- amorphous phase of InGaZnO₄ (3 K/ps quench), H atom (of a hydroxyl; nearest O at 0.972 and 1.93 Å; its O has Ga at 1.94 Å (which has 6 O), Ga at 2.07 Å (5 O), Zn at 2.50 Å (5 O)) at interstitial H (charge -1; as a hydroxyl; nearest metals Ga at 2.4 Å, Ga at 2.5 Å, Zn at 2.5 Å, Ga at 2.6 Å and In at 2.7 Å): r²SCAN (remark: such values missed their lab check, which had only other elements; a learned potential made the glass; metals trap two of the electrons, and in HSE06 such forms are almost never as stable as charge +1; includes a lasting rearrangement of the glass) C_Q (e²qQ/h) of ²H 0.267 MHz, asymmetry parameter η of the electric field gradient tensor 0.03